DFT results

Mg6ZnIn5 [P2/m] | r2SCAN | energy of the lowest plasmon mode: 11.56 eV
Y3Mg3Ir2Pd [P-62m] | r2SCAN | energy of the lowest plasmon mode: 9.06 eV
Heusler Co2MnSi [Fm-3m] | r2SCAN | energy of the lowest plasmon mode: 19.23 eV
YRu2Ga2B [P4/mmm] | r2SCAN | energy of the lowest plasmon mode: 15.84 eV | spectral width of the hyperbolic regime: 0.00 eV
Rh3P2 [P-4m2] | r2SCAN | energy of the lowest plasmon mode: 21.33 eV | spectral width of the hyperbolic regime: 0.00 eV
Mg2Rh5AlB2 [P4/mbm] | r2SCAN | energy of the lowest plasmon mode: 18.39 eV | spectral width of the hyperbolic regime: 0.00 eV
PtSe4 [P2_1/c] | r²SCAN+rVV10 | energy of the lowest plasmon mode: 4.88 eV | extent of the optically clear region above the plasmon energy: 0.00 eV
MgIr2Si [P4/mmm] | r2SCAN | energy of the lowest plasmon mode: 21.83 eV | spectral width of the hyperbolic regime: 0.00 eV